Li₄TeSeO₈ (#38) was studied in PBE+D3(BJ) (remark: doubtful: it includes the strain energy of another functional's geometry), where its energy of formation equals -1.38 eV per atom.
Within PET-OMAD-S (machine-learned potential), HfN (hafnium nitride) (#194) is found to have an energy of formation of -1.91 eV per atom. In experiments on HfN (Fm-3m), the formation enthalpy is -369.3 kJ/mol (298 K).
NaLi3H4 (Pm-3m) was studied in DFT (PBEsol), where its energy of formation equals -0.33 eV per atom.
HfZr2CN2 (Imm2) was studied in PET-OMAD-S (machine-learned potential), where its energy of formation equals -1.69 eV per atom.
BaSr2Sc2S6 (I4mm) was studied in PET-MAD-S 1.6 (machine-learned potential), where its energy of formation equals -2.32 eV per atom.
Within MACE-MPA-0 (machine-learned potential), magnesium cadmium zinc oxide (Mg₂Cd₃ZnO₆) (#12) is found to have an energy of formation of -1.72 eV per atom.
Within DFT (LDA), a two-dimensional crystal of ScSbSe₂Te (#160) (1L) (remark: doubtful: it includes the strain energy of another functional's geometry) is found to have an energy of formation of -0.78 eV per atom.
Mg₂SnO₄ (magnesium orthostannate) (#55) was studied in DFT (r2SCAN) (remark: doubtful: it includes the strain energy of another functional's geometry), where its energy of formation equals -2.46 eV per atom.
Within WC, a two-dimensional crystal of 1T'-molybdenum ditelluride (1L) (remark: doubtful: it includes the strain energy of another functional's geometry) is found to have an energy of formation of -0.17 eV per atom.
A two-dimensional crystal of yttrium indium chloride (YInCl₂) (#160) (1L) was studied in PET-MAD-S 1.6 (machine-learned potential) (remark: doubtful: it includes the strain energy of another functional's geometry), where its energy of formation equals -1.34 eV per atom.
RuPd2NiGe2 (P-4m2) was studied in DFT (LDA) (remark: doubtful: it includes the strain energy of another functional's geometry), where its energy of formation equals -0.32 eV per atom.
In3P2Sb (C222) was studied in PET-OMAD-S+D3(BJ) (machine-learned potential), where its energy of formation equals -0.07 eV per atom.
cadmium tin chloride (CdSn₂Cl₆) (#162) was studied in DFT (r2SCAN) (remark: doubtful: it includes the strain energy of another functional's geometry), where its energy of formation equals -1.14 eV per atom.
Within DFT (PBE), Bi₂Sb₂SeSTe₄ (#8) (remark: doubtful: it includes the strain energy of another functional's geometry) is found to have an energy of formation of -0.22 eV per atom.
Within PET-OMAD-S+D3(BJ) (machine-learned potential), a sheet of InGaSe2 (R3m) (1 layer) is found to have an energy of formation of -0.35 eV per atom.
Within PBE+D3(BJ), a sheet of ZrBr (R-3m) (1 layer) is found to have an energy of formation of -1.12 eV per atom.